When 4H-silicon carbide (shear strain of +1.5% between the [0001] and [1-100] directions) is calculated with r2SCAN meta-GGA, the ΔE vs. the undeformed cell is 1.248 meV per atom and the tangential stress is 2.580 GPa.